Within r²SCAN+U, AgCoIrF6 in P-31c is found to have an effective mass of holes in the a–b plane of 8.7 m_e and an effective mass of holes in the c direction of 6.6 m_e.
LiBaBiS3 in Pnma was studied in r²SCAN shifted to the HSE06 gap with spin–orbit coupling, where its a-axis refractive index at 589 nm equals 3.50, its refractive index along the b axis at 589 nm equals 3.36 and its refractive index nc at 589 nm equals 3.05.
SrRhCu in C2/m was studied in r2SCAN meta-GGA, where its rhodium site moment equals 0.08 Bohr magnetons.
LaAg10Zn2 in Fmmm was studied in r2SCAN meta-GGA, where its 400–700 nm absorption cross section per volume of a sphere in water in the small-particle limit equals 26 μm²/μm³ and its 700–1350 nm absorption cross section per volume of a sphere in water in the small-particle limit equals 2.6 μm²/μm³.